Calculated properties

## In2PSb in R3m
PBEsol results
lowest optical phonon at the zone centre (negative if imaginary): 38.73 cm⁻¹

## Sn<sub>2</sub>PbSi in R3m, No. 160, lattice parameters set to Sn<sub>2</sub>GeSi values
PBE results
density of states within about 0.2 eV of the Fermi level: 0.095 states/eV per atom

## 1:2 ordered perovskite Ba<sub>3</sub>MgNb<sub>2</sub>O<sub>9</sub>, pressure: 2.5 GPa
WC results
mean electron effective mass: 0.71 m_e

## bcc Fe in Im-3m, No. 229
r2SCAN results
elastic Debye temperature: 432.0 K
experiment: Debye temperature = 467 K (α, bcc)

## Sb2CoFeO6 in R3
PET-OMat-S (machine-learned potential) results
remark: without LO-TO splitting
highest zone-center phonon frequency: 638 cm-1

## In3GaTe2S2 in P3m1
optB88-vdW results
volume: 30.8 Å³/atom

## MgCo6Ge6 in P6/mmm, -0.5% biaxial strain in the (10-10) plane
SevenNet-l3i5 (machine-learned potential) results
energy relative to the unstrained cell: 0.647 meV/atom
mean in-plane stress, positive in tension: -1.575 GPa

## ordered Zn<sub>2</sub>Ge<sub>0.5</sub>Si<sub>0.5</sub>O<sub>4</sub> in I-4, No. 82, uniaxially strained by +0.75% along [001]
HSE06@PBE results
calculated band gap: 4.27 eV